Simulation summary

With transition-state theory on HSE06-D3(BJ)//r2SCAN+rVV10, we obtain for (cyclopentadienyl)tris(dimethylamido)hafnium adsorbed on a full inhibitor layer of 2,2,6,6-tetramethyl-3,5-heptanedione (enol) (bound by Hthd + OH* → C11H19O2* + H2O; 1.4 per nm²) on non-crystalline SiO<sub>2</sub> with 4.1 surface OH groups per square nanometer (1.45 nm² of surface per supercell) (remark: not checked against measurements; one patch of a glass that a learned potential made; the reference layer relaxed to a lower form; the slab has a lower form; with estimated vibrations) an Arrhenius desorption activation energy of the intact molecule at 250 °C of 0.81 eV, a log10[k<sub>des</sub>,mol (s⁻¹)] at 150 °C of 9.4, a log10[k<sub>des</sub>,mol (s⁻¹)] at 250 °C of 11.3 and a log10[k<sub>des</sub>,mol (s⁻¹)] at 350 °C of 12.5.
Calculations on SiCl(CH<sub>3</sub>)<sub>3</sub>* → Si(CH<sub>3</sub>)<sub>3</sub>* + Cl* on Mo(110) with RPBE//rev-vdW-DF2 yield an apparent activation barrier, referenced to the gas-phase reactant of 0.81 eV.
Calculations on an O atom (bonded to 1 In and 2 Zn; 3.31 Å from the defect) at an O vacancy (charge +2; the missing O was bonded to 2 Ga and 2 Zn; nearest metals Zn at 2.1 Å, Ga at 2.3 Å, Ga at 2.4 Å, Zn at 2.4 Å and Ga at 2.9 Å) in InGaZnO<sub>4</sub> in a low-density amorphous state at 5.53 g/cm³ with r2SCAN (remark: such values missed their lab check; a learned potential made the glass) yield a NQCC C_Q for ¹⁷O of 5.33 MHz and an electric-field-gradient (EFG) asymmetry η of 0.65.
With r2SCAN, we obtain for (Na, Al)-codoped ZnO in the rocksalt structure (16.7% and 16.7% of cation sites, respectively) (relaxed lattice parameters and positions (zero stress), one Zn<sub>32</sub>Na<sub>8</sub>Al<sub>8</sub>O<sub>48</sub> SQS, no configurational averaging) (remark: the same calculation in HSE06 missed its lab check) a computed VBM–CBM gap (counting any defect levels) of 2.16 eV.
Calculations on a substitutional Ga atom in the top layer of Ta(110) with BEEF-vdW on rescaled rev-vdW-DF2 geometries (remark: the same calculation in rev-vdW-DF2 missed its lab check on pure metals) yield a substitution energy of Ga for Ta (Ga referenced to gas-phase GaH<sub>3</sub> minus 3/2 H<sub>2</sub>, Ta to solid Ta) of -2.31 eV and a segregation energy ΔE<sub>seg</sub> referenced to a like site 4.6 Å beneath the surface (negative values favour this site) of -0.77 eV.
With r2SCAN-D4//ωB97X-D3(BJ), we obtain for the gas-phase EI fragmentation pathway GaH(OH<sub>2</sub>) + e⁻ → Ga(OH<sub>2</sub>) + H⁺ + 2e⁻ (remark: not checked against measurements) a reaction threshold energy from thermochemistry at 0 K of 16.41 eV.
With r2SCAN-D4//PBE0-D3(BJ), we obtain for the gas-phase reaction AlMe2(OMe) → AlMe(OMe) + Me (remark: not checked against measurements) a ΔH<sub>diss</sub>(298 K) of the bond of 319.2 kJ/mol.
Calculations on Ge on Ga's site at the antiphase boundary on (110) in GaAs in F-43m (after sliding sideways from the ideal structure, charge +1, relative to its site in the bulk) with HSE06 on r2SCAN geometries (VASP) (remark: not checked against measurements) yield an E<sub>site</sub> at d = 0.9 Å from the fault center (neighbors: 1 Ga, 3 As) of -0.375 eV and a segregation energy at a site with 4 arsenic neighbours, 3.0 Å from the fault centre of 0.039 eV.
Calculations on ZrO<sub>2</sub> (polar orthorhombic, Pca2_1) co-doped with Y on 12.5% and Ge on 6.25% of cation sites, with charge-compensating vacancies on 3.12% of the O sublattice (relaxed lattice parameters and positions (zero stress), one Zr<sub>26</sub>Y<sub>4</sub>Ge<sub>2</sub>O<sub>62</sub> SQS, no configurational averaging) with PBEsol yield a mean static k value at fixed strain of 32.9, a low-frequency dielectric constant along [100], the long axis, at constant strain of 22.8, a static relative permittivity ε<sub>r</sub> along the b axis at constant strain of 28.9 and a static dielectric constant along the polar c axis at fixed strain of 47.1.
With harmonic transition-state theory on rev-vdW-DF2, we obtain for the reaction RuCp(CO)* → Ru(Cp)* + CO* on Ru(10-11) (remark: this method missed its lab check on barriers) a log10 k<sub>fwd</sub> (s⁻¹) at 200 °C of 8.3, a log10 k<sub>fwd</sub> (s⁻¹) at 300 °C of 9.2, a log10 k<sub>fwd</sub> (s⁻¹) at 400 °C of 9.8 and a log10 of the reverse rate coefficient in s⁻¹ per surface site at 300 °C, for unit coverages of the reacting species of 7.7.
Calculations on an O vacancy with added N near the interface of amorphous Al2O3 on bixbyite In2O3(001) (0.1 Å into the amorphous Al2O3 from interface 1) with HISS (remark: one site in one model; includes a wider rearrangement of the stack; not checked against measurements) yield a binding energy of N relative to a free N atom (positive if bound), charge state +1 before and after binding of 3.39 eV, a binding energy of N relative to a free N atom (positive if bound), charge state 0 before and after binding of 3.59 eV and an energy cost of removing the bound N as a free atom with E<sub>F</sub> at the conduction band edge of bixbyite-phase In<sub>2</sub>O<sub>3</sub> of 4.79 eV.
Calculations on P on Si's site next to a vacancy of N in beta-Si3N4 in P63/m (charge +2, on the N site with 3 Si at 1.73 to 1.74 Å, atom: Si with 3 N at 1.70 to 1.73 Å, 1.8 Å from the defect) with PBEsol ΔSCF on r2SCAN geometries (remark: such values missed their lab check; the frozen core may make Si's shifts 10 to 20% too large; less sure, as charge may have moved towards the hole) yield a Si 2p core-level shift relative to the perfect crystal of 0.91 eV.
With HSE06, we obtain for an O vacancy with added N near the interface of amorphous HfO2 on amorphous InGaZn4O7 (0.9 Å into the amorphous InGaZn4O7 from interface 2) (remark: one site in one model; includes a wider rearrangement of the stack; not checked against measurements) a binding energy of N relative to a free N atom (positive if bound), charge state +1 before and after binding of 4.32 eV.
Calculations on an isolated pair of neutral Be and O atoms (lowest electronic state found, relative to the separate atoms) with scalar-relativistic Hartree-Fock (remark: not checked against measurements) yield a V(r = 0.25 Å) of 517.3 eV, a V(r = 0.3 Å) of 343.3 eV, a V(r = 0.35 Å) of 238.6 eV, a V(r = 0.4 Å) of 173.2 eV, a V(r = 0.45 Å) of 130.7 eV and a V(r = 0.5 Å) of 102.1 eV.
With rev-vdW-DF2, we obtain for CH<sub>3</sub>CH<sub>2</sub>CH<sub>2</sub> adsorbed on the Si-terminated CoSi<sub>2</sub>(111) surface (remark: this method missed its lab check) an energy of formation from CH<sub>4</sub>(g) and H<sub>2</sub>(g) of 1.31 eV.
With HSE06 on r2SCAN geometries, we obtain for a Zn atom (bonded to 4 O; 3.85 Å from the defect) at an O vacancy holding one H (charge +1; as H on metal; the missing O was bonded to 1 In, 1 Ga and 1 Zn; nearest metals Ga at 1.8 Å, In at 2.0 Å, Zn at 2.8 Å, In at 3.4 Å and Zn at 3.7 Å) in non-crystalline In–Ga–Zn oxide with [In]:[Ga]:[Zn] = 5:1:6 (remark: such values missed their lab check; a learned potential made the glass; the sign means little, as η is near 1) a ⁶⁷Zn NMR quadrupolar coupling parameter C_Q of 14.6 MHz.